First-principles data

crystal; symmetry; functional; result
Mg2AlVO6; R3; r2SCAN + spin-orbit coupling; "magnitude of the valence-band spin splitting 20 meV; conduction-band spin splitting Δc 8 meV"
MoO3Cl; P1; r2SCAN + spin-orbit coupling; "magnitude of the valence-band spin splitting 0.00 meV; conduction-band spin splitting Δc 0.00 meV"
RbLuP2O7; P21/c; r2SCAN + spin-orbit coupling; "magnitude of the valence-band spin splitting 0.00 meV; valence-band spin-splitting strength αv 0.00 eV Å; conduction-band spin splitting Δc 0.00 meV; conduction-band spin-splitting coefficient α 0.00 eV Å"
C5H6N6S4; P-1; r2SCAN + spin-orbit coupling; "magnitude of the valence-band spin splitting 0.00 meV; valence-band spin-splitting strength αv 0.00 eV Å; conduction-band spin splitting Δc 0.00 meV; conduction-band spin-splitting coefficient α 0.00 eV Å"
C12H17PS3; P21; r2SCAN + spin-orbit coupling; "magnitude of the valence-band spin splitting 3 meV; conduction-band spin splitting Δc 0.00 meV"
RbAuGeS3; C2/m; r2SCAN + spin-orbit coupling; "magnitude of the valence-band spin splitting 0.00 meV; valence-band spin-splitting strength αv 0.00 eV Å; conduction-band spin splitting Δc 0.00 meV; conduction-band spin-splitting coefficient α 0.00 eV Å"
RbLiTl2Cl8; R32; r2SCAN + spin-orbit coupling; "magnitude of the valence-band spin splitting 14 meV; valence-band spin-splitting strength αv 0.13 eV Å; conduction-band spin splitting Δc 0.00 meV"
MgZn2Br6·6H2O; Immm; r2SCAN + spin-orbit coupling; "magnitude of the valence-band spin splitting 0.00 meV; valence-band spin-splitting strength αv 0.00 eV Å; conduction-band spin splitting Δc 0.00 meV; conduction-band spin-splitting coefficient α 0.00 eV Å"
Tl3V5O14; P31m; r2SCAN + spin-orbit coupling; "magnitude of the valence-band spin splitting 0.00 meV; conduction-band spin splitting Δc 0.00 meV"
K2HfBr6; Fm-3m; r2SCAN + spin-orbit coupling; "magnitude of the valence-band spin splitting 0.00 meV; valence-band spin-splitting strength αv 0.00 eV Å; conduction-band split-off energy 0.29 eV; conduction-band spin splitting Δc 0.00 meV; conduction-band spin-splitting coefficient α 0.00 eV Å"
LiAgSb2Se4; P2/m; r2SCAN + spin-orbit coupling; "magnitude of the valence-band spin splitting 0.00 meV; valence-band spin-splitting strength αv 0.00 eV Å; conduction-band spin splitting Δc 0.00 meV; conduction-band spin-splitting coefficient α 0.00 eV Å"
InGaSiF6; P3m1; r2SCAN + spin-orbit coupling; "magnitude of the valence-band spin splitting 5 meV; conduction-band spin splitting Δc 87 meV"
C3H6ClN3; P21/c; r2SCAN + spin-orbit coupling; "magnitude of the valence-band spin splitting 0.00 meV; valence-band spin-splitting strength αv 0.00 eV Å; conduction-band spin splitting Δc 0.00 meV; conduction-band spin-splitting coefficient α 0.00 eV Å"
C10H8BrNO3; P21; r2SCAN + spin-orbit coupling; "magnitude of the valence-band spin splitting 0.00 meV; conduction-band spin splitting Δc 0.00 meV"
CsRbZrO3; C2/c; r2SCAN + spin-orbit coupling; "magnitude of the valence-band spin splitting 0.00 meV; valence-band spin-splitting strength αv 0.00 eV Å; conduction-band spin splitting Δc 0.00 meV; conduction-band spin-splitting coefficient α 0.00 eV Å"
RbAgB2Br8; R-3; r2SCAN + spin-orbit coupling; "magnitude of the valence-band spin splitting 0.00 meV; valence-band spin-splitting strength αv 0.00 eV Å; conduction-band spin splitting Δc 0.00 meV; conduction-band spin-splitting coefficient α 0.00 eV Å"
Li6NIBr2; C2/m; r2SCAN + spin-orbit coupling; "magnitude of the valence-band spin splitting 0.00 meV; valence-band spin-splitting strength αv 0.00 eV Å; conduction-band spin splitting Δc 0.00 meV; conduction-band spin-splitting coefficient α 0.00 eV Å"
InSn(BF4)F2; C2; r2SCAN + spin-orbit coupling; "magnitude of the valence-band spin splitting 0.00 meV; conduction-band spin splitting Δc 37 meV"
K4CdP2; R-3m; r2SCAN + spin-orbit coupling; "magnitude of the valence-band spin splitting 0.00 meV; valence-band spin-splitting strength αv 0.00 eV Å; conduction-band spin splitting Δc 0.00 meV; conduction-band spin-splitting coefficient α 0.00 eV Å"
Ag4MgF6; P4/mnc; r2SCAN + spin-orbit coupling; "magnitude of the valence-band spin splitting 0.00 meV; valence-band spin-splitting strength αv 0.00 eV Å; conduction-band spin splitting Δc 0.00 meV; conduction-band spin-splitting coefficient α 0.00 eV Å"
C15H15O2RuS; P-1; r2SCAN + spin-orbit coupling; "magnitude of the valence-band spin splitting 0.00 meV; valence-band spin-splitting strength αv 0.00 eV Å; conduction-band spin splitting Δc 0.00 meV; conduction-band spin-splitting coefficient α 0.00 eV Å"
Ba3Sc2S6; I4/mmm; r2SCAN + spin-orbit coupling; "magnitude of the valence-band spin splitting 0.00 meV; valence-band spin-splitting strength αv 0.00 eV Å; conduction-band spin splitting Δc 0.00 meV; conduction-band spin-splitting coefficient α 0.00 eV Å"
GeTe; Cmcm; r2SCAN + spin-orbit coupling; "magnitude of the valence-band spin splitting 0.00 meV; valence-band spin-splitting strength αv 0.00 eV Å; conduction-band spin splitting Δc 0.00 meV; conduction-band spin-splitting coefficient α 0.00 eV Å"
Cs2RbMgH5; Immm; r2SCAN + spin-orbit coupling; "magnitude of the valence-band spin splitting 0.00 meV; valence-band spin-splitting strength αv 0.00 eV Å; conduction-band spin splitting Δc 0.00 meV; conduction-band spin-splitting coefficient α 0.00 eV Å"
SrLaO2I; Cmcm; r2SCAN + spin-orbit coupling; "magnitude of the valence-band spin splitting 0.00 meV; valence-band spin-splitting strength αv 0.00 eV Å; conduction-band spin splitting Δc 0.00 meV; conduction-band spin-splitting coefficient α 0.00 eV Å"
Sr2ZnWO6; P21/c; r2SCAN + spin-orbit coupling; "magnitude of the valence-band spin splitting 0.00 meV; valence-band spin-splitting strength αv 0.00 eV Å; conduction-band spin splitting Δc 0.00 meV; conduction-band spin-splitting coefficient α 0.00 eV Å"
Cs2ReO3Cl3; Pnma; r2SCAN + spin-orbit coupling; "magnitude of the valence-band spin splitting 0.00 meV; valence-band spin-splitting strength αv 0.00 eV Å; conduction-band spin splitting Δc 0.00 meV; conduction-band spin-splitting coefficient α 0.00 eV Å"
BaAg2SnSe4; I222; r2SCAN + spin-orbit coupling; "magnitude of the valence-band spin splitting 0.00 meV; valence-band spin-splitting strength αv 0.05 eV Å; conduction-band spin splitting Δc 0.00 meV; conduction-band spin-splitting coefficient α 0.05 eV Å"
Hg3ZrS2F6; P-3m1; r2SCAN + spin-orbit coupling; "magnitude of the valence-band spin splitting 0.00 meV; valence-band spin-splitting strength αv 0.00 eV Å; conduction-band spin splitting Δc 0.00 meV; conduction-band spin-splitting coefficient α 0.00 eV Å"
SrY2Si3O10; P21/m; r2SCAN + spin-orbit coupling; "magnitude of the valence-band spin splitting 0.00 meV; valence-band spin-splitting strength αv 0.00 eV Å; conduction-band spin splitting Δc 0.00 meV; conduction-band spin-splitting coefficient α 0.00 eV Å"
HgInPSe; R3m; r2SCAN + spin-orbit coupling; "magnitude of the valence-band spin splitting 5 meV; valence-band spin-splitting strength αv 0.14 eV Å; conduction-band spin splitting Δc 2 meV; conduction-band spin-splitting coefficient α 0.46 eV Å"
C11H10N2O5; P-1; r2SCAN + spin-orbit coupling; "magnitude of the valence-band spin splitting 0.00 meV; valence-band spin-splitting strength αv 0.00 eV Å; conduction-band spin splitting Δc 0.00 meV; conduction-band spin-splitting coefficient α 0.00 eV Å"